First-principles data

* uncovered (100) face of copper, surface Cu atom (bonded to 8 Cu, and to F of the adsorbate; 0.1 Å above the adsorbate-free surface's top heavy atom; one of 2 alike) beside adsorbed atomic F, coverage = 0.99/nm2: r²SCAN on r²SCAN+rVV10 geometries ground-state QTAIM charge of Cu 0.25 e, final-state Bader charge of Cu, including the core-hole charge 0.73 e
* non-crystalline In–Ga–Zn oxide with [In]:[Ga]:[Zn] = 3:1:1, O atom (bonded to 2 In and 2 Ga; to 2 In and 1 Ga without the defect; 3.81 Å from the defect) at interstitial H (charge -1; as a hydroxyl; nearest metals In at 2.4 Å, In at 2.7 Å, In at 2.7 Å, In at 3.0 Å and Ga at 3.2 Å): r²SCAN (remark: not checked against measurements; a learned potential made the glass; the structure isn't a minimum in HSE06; it may ionize in a larger cell; metals trap two of the electrons, and in HSE06 such forms are almost never as stable as charge +1; without the cell's charged background, about 0.2 eV higher per unit of positive charge; with the core hole its sign may differ) O 1s binding energy shift in the initial-state approximation, relative to the O mean in the pristine film -0.16 eV, initial-state O 1s core-level binding energy shift relative to the same atom in the defect-free structure 0.18 eV
* reaction Cu(hfac)(cod)* → Cu(cyclo[CH2CH2CHCHCH2CHCHCH])(hfac)* + H* on Al-terminated θ-CuAl2(001) precovered with 21.9 Cu per nm², 1.83 nm² cell, cod: 1,5-cyclooctadiene, hfac: hexafluoroacetylacetonate: r²SCAN+rVV10//rev-vdW-DF2 (remark: the same calculation in rev-vdW-DF2 missed its lab check on clean surfaces' barriers; the surface itself rearranges; the layer rearranges into a lower form than its reference; an adsorbed state may be short-lived; it may split as it lands; the barrier may be far too high, as the path may not begin at the reactant's lowest pose; counts from the reactant's rearranged layer; the top may be too high, as its layer is in a higher form than the reactant's; the layer is metastable) Ea from the adsorbed reactant 0.81 eV
* the gas-phase ligand exchange Mo(CH2CHCH2)Cp(CO)2 + Al(CH3)2Cl → MoCpCl(CO)2 + Al(CH2CHCH2)(CH3)2: transition-state theory with Eckart tunneling on ωB97M-V//ωB97X-D3(BJ) (remark: not checked against measurements; one step's saddle wasn't found in DFT) base-10 logarithm of the high-pressure-limit probability of reaction per collision at 100 °C -22.6, base-10 logarithm of the high-pressure-limit probability of reaction per collision at 200 °C -17.6, base-10 logarithm of the high-pressure-limit probability of reaction per collision at 300 °C -14.8, base-10 logarithm of the high-pressure-limit probability of reaction per collision at 400 °C -13.4
* non-crystalline In–Ga–Zn oxide with [In]:[Ga]:[Zn] = 1:3:6, Zn atom (bonded to 4 O; 3.97 Å from the defect) at interstitial H (charge +1; as a hydroxyl; nearest metals Zn at 2.5 Å, Zn at 2.5 Å, Zn at 2.6 Å, Ga at 3.1 Å and In at 3.6 Å): HSE06 on r²SCAN geometries (remark: such values missed their lab check; a learned potential made the glass; includes a lasting rearrangement of the glass) ⁶⁷Zn C_Q 25.2 MHz
* non-crystalline In–Ga–Zn oxide with [In]:[Ga]:[Zn] = 1:2:1, Zn atom (bonded to 4 O; to 3 O without the defect; 3.47 Å from the defect) at an O vacancy holding one H (charge +1; as H on metal; the missing O was bonded to 2 Ga and 1 Zn; nearest metals Ga at 1.7 Å, Zn at 2.2 Å, Ga at 2.9 Å, Ga at 3.0 Å and Zn at 3.3 Å): r²SCAN (remark: not checked against measurements; a learned potential made the glass; includes a lasting rearrangement of the glass; without the cell's charged background, about 0.2 eV higher per unit of positive charge; with the core hole its sign may differ) Zn 1s binding energy shift in the initial-state approximation, relative to the Zn mean in the pristine film -0.50 eV, initial-state Zn 1s core-level binding energy shift relative to the same atom in the defect-free structure -0.68 eV
* the reaction 3 HfCpCl3(g) + 11/2 (CH3)2NNH2(g) → Hf3N4(s) + 3 CpH(g) + 11/2 CH3NCH2(g) + 3/2 H2(g) + 1/2 N2(g) + 9 HCl(g) + 1/2 NH3(g): r²SCAN+rVV10//rev-vdW-DF2 (remark: this method missed its lab check, putting depositions too far uphill) E_elec(products) − E_elec(reactants) 8.26 eV, ΔG_rxn (200 °C, each gas at 1 bar) -1.22 eV, ΔG_rxn (300 °C, each gas at 1 bar) -2.79 eV, ΔG_rxn (400 °C, each gas at 1 bar) -4.37 eV
* 4H-carborundum, complex formed by a vanadium atom occupying a silicon lattice site and a chlorine atom occupying a carbon lattice site, energetically preferred configuration in each charge state: HSE (remark: not checked against measurements) relaxation volume of the defect with charge +2, electron chemical potential at the VBM 13.5 Å³, V_rel (q = +2, EF = CBM) 14.3 Å³, strain derivative of the defect formation energy, dE_f/dε, for biaxial tension in the (001) plane, q = +2, EF at the VBM -536 meV/%, dE_f/dε (uniaxial stress ∥ [100], tensile ε > 0, q = +2, EF = E_VBM) -212 meV/%
* an extra Zn atom in borophosphosilicate glass with three B and two P to 14 Si, charge +1, Fermi level at mid-gap, mean over cells' lowest sites: r²SCAN+rVV10 on r²SCAN geometries (remark: not checked against measurements; the glass is a bond-switching model) incorporation energy with respect to bulk Zn 1.22 eV, dissolution energy with respect to a free Zn atom -0.46 eV
* nickel disilicide (Fm-3m), vacancy-assisted gallium migration, Si-site substitutional–vacancy pair, vacancy also on the Si site: r²SCAN (remark: not checked against measurements) vacancy–solute binding energy, positive for attraction -0.06 eV
* wurtzite ZnO (P63mc), Cu on Zn's site next to N on O's site, charge -1, spin 1/2, about C3v symmetry, nucleus: Cu with 1 N at 1.87 Å and 3 O at 2.04 Å, part of the defect and with the most spin: DD-PBE0 on HSE06 geometries (remark: not checked against measurements) ⁶³Cu NQCC (eQV_zz/h) -113 MHz
* CoSi2(001)/Pca2_1-Hf0.5Zr0.5O2(001)/CoSi2(001) junction in short circuit with Si termination of both electrodes, 8 cation planes thick, ordered alloy, fluorite-type CoSi2 strained to fit the film, abrupt single-domain model, polarization counted from cubic fluorite, with 1/2 F added for each outermost cation at its top interface, polarized away from the top interface: PBEsol with a finer k-mesh on r²SCAN+rVV10 geometries (remark: the same calculation in HSE06 missed its lab check; the electrode is strained by up to 5.1%; an electrode reconstructed) Φn (P pointing away from the interface) 1.28 eV, electron barrier height for polarization directed toward the interface 1.33 eV, depth of the valence-band maximum below the electrode Fermi level (P away from the interface) 2.74 eV, hole SBH at the interface on the head side of the polarization vector 2.68 eV
* hexagonal lanthanum sesquioxide, (Hf_La + Hf_La) complex, charge -1, spin 1/2, about C1 symmetry, nucleus: La with 7 O at 2.37 to 3.10 Å, with the most spin: HSE (remark: this charge is never the stable one; the cell is far too small for this state; the isotropic part lacks core polarization) smallest-magnitude principal value of the ¹³⁹La hyperfine tensor 46.1 MHz, principal ¹³⁹La hyperfine coupling of second-largest magnitude 46.8 MHz, largest-magnitude principal value of the ¹³⁹La hyperfine tensor 69.7 MHz
* hydroxylated α-cristobalite SiO2(101) (single silanols, 4.9 OH/nm²), Ga atom (bonded to 3 C, and to O of the surface) of intact adsorbed Ga(tBu)3, coverage = 0.61/nm2: r²SCAN ΔSCF on r²SCAN+rVV10 geometries (remark: not checked against measurements) core-level Ga 2p3/2 binding-energy shift (relative to Ga bonded to 3 C in gaseous Ga(tBu)3) -1.05 eV, initial-state part of the Ga 2p3/2 shift (relative to Ga bonded to 3 C in gaseous Ga(tBu)3) -0.52 eV, final-state (screening) part of the Ga 2p3/2 shift (relative to Ga bonded to 3 C in gaseous Ga(tBu)3) -0.53 eV
* amorphous In-Zn oxide (In:Zn = 5:1), O atom (neighbours Zn at 1.98 Å (which has 4 O), In at 2.11 Å (5 O), In at 2.22 Å (6 O), In at 2.26 Å (4 O); 2.67 Å from the defect) at an O vacancy holding one H (charge +1; as H on metal; the missing O was bonded to 4 In; nearest metals In at 2.0 Å, In at 2.4 Å, In at 2.4 Å, In at 2.9 Å and In at 3.4 Å): r²SCAN (remark: such values missed their lab check; a learned potential made the glass) ¹⁷O quadrupole coupling constant (C_Q) -2.54 MHz, asymmetry parameter η of the electric field gradient tensor 0.36
* C (Fd-3m), Al on C's site next to Mg on C's site, charge +1, spin 1, about C3v symmetry, nucleus: C with 4 C at 1.49 to 1.55 Å, 1.49 Å from the atom with the most spin, mean of 3 alike: PBEsol on HSE06 geometries isotropic HFCC for ¹³C -5.65 MHz, b(¹³C) (where A∥ = a + 2b) 0.85 MHz, ∫(ρ↑ − ρ↓) dV over the atom's Voronoi cell 0.005 electrons
* Ga2O3 in the amorphous phase, O atom (bonded to 2 Ga; 2.99 Å from the defect) at an O vacancy holding one H (charge +1; as H on metal; the missing O was bonded to 3 Ga; nearest metals Ga at 1.9 Å, Ga at 2.2 Å, Ga at 2.2 Å, Ga at 3.2 Å and Ga at 3.4 Å): HSE06 on r²SCAN geometries (remark: such values missed their lab check; a learned potential made the glass) ¹⁷O quadrupole coupling constant (C_Q) -6.12 MHz
* ordered Ga0.75Al0.25P (P-43m), Pb_Al defect, ordered alloy: r²SCAN (remark: this charge state isn't settled) QTAIM charge of the Pb atom with the defect in the +1 charge state 0.75 e, QTAIM charge of the Pb atom with the defect in the -1 charge state 0.66 e
* O vacancy holding two H in amorphous In-Zn oxide (In:Zn = 1:2), site-averaged value: HSE06 + transition-state theory with r²SCAN prefactors (remark: a learned potential made the glass; not checked against measurements; a larger cell would probably lower r2SCAN's barrier at some sites) log10 rate constant (s⁻¹) for the lowest-barrier conversion of two metal-bound H into one metal-bound H and a hydroxyl, q = 0, T = 100 °C -1.5
* baddeleyite (zirconium(IV) oxide), (Ti_Zr + Ca_Zr) complex, charge -1, spin 1/2, about C1 symmetry, nucleus: O with 1 Ti at 1.86 Å, 1 Zr at 2.14 Å and 1 Ca at 2.56 Å, 2.17 Å from the atom with the most spin: HSE (remark: this charge is never the stable one) p-projected spin magnetization within the atom's PAW sphere 0.335 electrons
* a shorted capacitor of polar (Pca21) ZrO2 (001) between Ti-ended TiN(111) electrodes, 8 cation planes thick, rock-salt TiN strained to fit the film, abrupt single-domain model, polarization counted from cubic fluorite, with 1/2 O added for each outermost cation at its top interface, at the bottom electrode: TASK on r²SCAN+rVV10 geometries (remark: the same calculation in r2SCAN+rVV10 missed its lab check; a band edge is near the Fermi level in r2SCAN+rVV10, so carriers may spill into the film; electrons in the film probably pin an interface's barrier; includes any change in the interface's bonding) change in the interfacial barrier EC − EF on ferroelectric switching (P away from minus toward the electrode) 0.96 eV
* bare amorphous Al2O3, one impact of a neutral 35 eV Ar atom, incidence 0° from the normal, target 0.1 Å from the outermost atom, O, straight path 0.10 Å from O at the top and 1.49 Å from Al located 0.5 Å below the top, T_slab = 0 K, depth counted down from the host's highest atom, negative above: r²SCAN molecular dynamics (remark: the total energy wasn't well conserved; one trajectory, not a mean; a learned potential made the glass) potential energy change ΔV at 1 fs along the trajectory -0.01 eV, potential energy change ΔV at 6 fs along the trajectory 0.18 eV, potential energy change ΔV at 11 fs along the trajectory 2.02 eV, potential energy change ΔV at 17.2 fs along the trajectory 10.94 eV, potential energy change ΔV at 19.5 fs along the trajectory 12.53 eV, potential energy change ΔV at 25.8 fs along the trajectory 10.25 eV
* gallium monoarsenide, (v_Ga + Se_As) complex, charge -1, spin 1/2, about Cs symmetry, nucleus: As with 4 Ga at 2.45 to 2.47 Å, 4.15 Å from the atom with the most spin, mean of 2 alike: DD-PBE0 on HSE06 geometries (remark: probably depends on the cell's size; rough, as it's sensitive to the k-mesh) ⁷⁵As nuclear quadrupole coupling constant -5.56 MHz
* gaseous Si(OH)3, name: trihydroxosilicon: G0W0@ωB97X-D3(BJ)//ωB97X-D3(BJ) (remark: not checked against measurements) electron binding energy of occupied level 1, numbered downward from the highest with degenerate levels taken together 8.4 eV, electron binding energy of occupied level 2, numbered downward from the highest with degenerate levels taken together 12.6 eV, electron binding energy of occupied level 3, numbered downward from the highest with degenerate levels taken together 12.9 eV, electron binding energy of occupied level 4, numbered downward from the highest with degenerate levels taken together 13.2 eV, electron binding energy of occupied level 5, numbered downward from the highest with degenerate levels taken together 13.8 eV, electron binding energy of occupied level 6, numbered downward from the highest with degenerate levels taken together 14.0 eV